UIr3B2 (space group P6/mmm), +0.5% uniaxial strain along [0001]; DFT-PBEsol; net magnetization: 0.3 μB/atom
MnGa4 (space group Im-3m, no. 229); DFT-PBEsol (remark: not the ground state); net magnetization: 0.1 μB/atom